First-principles data

compound; space group; case; theory; remark; result
Ta2O5 glass; -; one Kr atom; transition-state theory on r²SCAN+rVV10; "not checked against measurements; a learned potential made the glass; uncertain by an order of magnitude or more; a real film may be far more permeable; in some cells one of the path's saddles is unconfirmed, so the barrier may be too low, or the energy may include a settling of the glass"; "base-10 logarithm of the dilute-gas permeability P in mol/(m s Pa) at 25 °C, median across 5 cells -77.4; base-10 logarithm of the dilute-gas permeability P in mol/(m s Pa) at 200 °C, median across 5 cells -54.2; base-10 logarithm of the dilute-gas permeability P in mol/(m s Pa) at 400 °C, median across 5 cells -42.4"
wurtzite AlN; P63mc; Ca on Al's site next to O on N's site, in its lowest form at each charge; HSE06; not checked against measurements; "hydrostatic strain-induced shift in formation energy for charge state q = 0 at ΔV/V = -1.5% 206 meV; hydrostatic strain-induced shift in formation energy for charge state q = 0 at ΔV/V = +1.5% -203 meV; E_form(ε_biax = -2%) − E_form(ε_biax = 0), (001) plane, q = 0 499 meV; E_form(ε_biax = +2%) − E_form(ε_biax = 0), (001) plane, q = 0 -531 meV; formation enthalpy change of the defect in charge state 0 with uniaxial loading along [100] to -1% strain, preferred orientation 64 meV; formation enthalpy change of the defect in charge state 0 with uniaxial loading along [100] to +1% strain, preferred orientation -107 meV"
lone Ag adatom on 1.5% biaxially compressed Cu(111); -; -; transition-state theory on r²SCAN+rVV10; "not checked against measurements; only a scale, as the barrier is under 3 kT"; "adatom hop rate per path along the easy diffusion direction at 25 °C 2.9e+11 s⁻¹; adatom hop rate per path along the easy diffusion direction at 100 °C 3.9e+11 s⁻¹; adatom hop rate per path along the easy diffusion direction at 250 °C 5.4e+11 s⁻¹; adatom hop rate per path along the easy diffusion direction at 400 °C 6.4e+11 s⁻¹"
alpha-quartz silica; P3221; (As_Si–C_O) defect complex, total magnetization (μB): 0 for q = +1, 1 for q = 0; HISS; "it has rearranged away from the named sites; the same atoms are lower as another defect; such barriers missed their lab check, and real ones can be far lower"; "ΔEb for e⁻ capture (Marcus), initial charge state +1 2.50 eV; classical hole-capture energy barrier from the crossing of the configuration-coordinate curves, initial charge 0 0.86 eV; Marcus hole-capture barrier, q = 0 0.72 eV"
Al2O3 layer on the (0001) surface of GaN; -; "O atom (bonded to 3 Al at 1.84 to 1.95 Å; 2.7 Å from the defect's centre; 3.2 Å into the amorphous Al2O3 from the interface at the Ga face (0001) of GaN) at an O vacancy (charge +2; 1.1 Å into the amorphous Al2O3 from the interface at the Ga face (0001) of GaN) in a stack"; HSE06 ΔSCF; "atoms' shifts narrowly missed their lab check; one small model of the interface; the glass has partly ordered; includes a wider rearrangement of the stack"; O 1s binding energy shift relative to the average inside the defect-free amorphous Al2O3 0.20 eV
4H-SiC; P63mc; interstitial Co, 4H polytype, charge +1, 2 unpaired electrons; PBEsol; -; "distance from Co to each of its 4th through 6th closest Si neighbors 2.49 Å; Co–Si stretching force constant for the 4th to 6th nearest Si atoms 2.4 eV/Å²"
V_O with 2 N substituting for 2 adjacent O, near the amorphous ZrO2/amorphous Al2O3 interface; -; 0.1 Å from interface 1 on the amorphous Al2O3 side; r2SCAN; "one site in one model; a metastable level in HSE06; the defect moves or rebonds away from this site; includes a wider rearrangement of the stack; the same calculation in HSE06 missed its lab check"; (+1/0) charge transition level above the a-ZrO2 VBM 1.65 eV
ZrSiO4 glass; -; one Kr atom, at one cell's bottleneck, in a ring of 1 Zr, 6 Si and 7 O atoms, centred 1.67 Å from the nearest atom of the undisturbed glass, closest contact Kr to O 2.67 Å; r²SCAN+rVV10; "not checked against measurements; a learned potential made the glass"; "percolation barrier for permeation through the glass, measured from the free gas 3.05 eV; energy barrier for diffusion along the easiest path through the glass (highest point minus lowest-energy site) 3.11 eV; zero-point energy correction to the permeation barrier 0.02 eV"
interphase-boundary diffusion of N along coincidence-matched Ru(0001)/Ti-terminated TiN(111); -; periodic interface cell with 16:13 surface cells, 13.9° between the lattices, TiN strain 0.3% × 0.3%; r2SCAN; "this method missed its lab check; an idealized interface"; "energy difference between substitutional N and the most stable state of N there 1.77 eV; interstitial nitrogen energy relative to the most stable nitrogen state there 0.00 eV"
a-In–Ga–Zn–O with cation ratio In:Ga:Zn = 2:1:1; -; Ga atom (bonded to 4 O at 1.81 to 1.95 Å) (the higher in coupling of 2 such), pristine, quenched model 8; LAK on r²SCAN geometries; "such values missed their lab check; a learned potential made the glass"; gallium-71 quadrupolar coupling C_Q 23.1 MHz
ZnO; -; technetium replacing zinc, charge +3, spin 1, about C3v symmetry, nucleus: Zn with 4 O at 1.90 to 2.24 Å, 3.11 Å from the atom with the most spin, mean of 3 alike; DD-PBE0 on HSE06 geometries; -; "⁶⁷Zn quadrupolar coupling constant CQ 45.6 MHz; N↑ − N↓ in the atom's Voronoi cell 0.008 electrons"
monoclinic hafnium oxide; -; (C_O–La_Hf) defect complex, charge +3, at a 3-fold site of O, C1 symmetry, local vibrational mode: the 3rd highest of 3; RPBE at r²SCAN's lattice; "its lab check passed, but had no case like this; may lie within the host's longitudinal optical band"; harmonic frequency 835 cm-1
reaction Ru(hfac)2(CO)2* → Ru(hfac)2(CO)* + CO* on Ru(0001) precovered with 3.8 NH per nm²; -; 1.59 nm² cell, hfac: hexafluoroacetylacetonate; harmonic transition-state theory on rev-vdW-DF2; "this method missed its lab check on clean surfaces' barriers; may be too fast, as any rise to the separated fragments isn't counted"; "log10 kf(200 °C) in s⁻¹ 12.0; log10 kf(300 °C) in s⁻¹ 12.2; log10 kf(400 °C) in s⁻¹ 12.3"
coherent epitaxial film of Al0.25Ga0.75N on the (0001) surface of GaN; -; "N atom (bonded to 4 Ga at 1.91 to 1.97 Å; 2.4 Å from the defect's centre; 4.3 Å into the GaN from the interface at the Ga face (0001) of GaN) at interstitial H (charge -1; 2.9 Å into the GaN from the interface at the Ga face (0001) of GaN) in a stack"; HSE06 ΔSCF; "atoms' shifts narrowly missed their lab check; one small model of the interface; the alloy is an ordered stand-in"; N 1s core-level shift relative to the same atom in the defect-free structure -0.81 eV
complexation equilibrium [Pd(H2O)4]²⁺ + Br⁻ ⇌ [PdBr(H2O)3]⁺ + H2O in water; -; -; PBE0-D3(BJ)/SMD//B3LYP-D4 with 12 explicit outer waters; "the same calculation in ωB97M-V/SMD missed its lab check; the method's mean absolute error on like measurements is 3.3 log units; a structure keeps a stray imaginary mode"; log K for binding at 25 °C 5.5
Pt/a-SiO2/Pt junction with (111)-oriented electrodes; -; "Si atom (bonded to 2 O at 1.62 to 1.63 Å and 2 Pt at 2.29 to 2.33 Å; 2.1 Å into the amorphous SiO2 from the electrode's outer plane) in a stack"; r2SCAN; "one small model of the interface; the stack has a lower, rebuilt form"; "Bader atomic charge QB(Si) in the electronic ground state 2.81 e; electron accumulation on the atom upon its core ionization, counted over bands within approx. 1 eV of the Fermi level 0.03"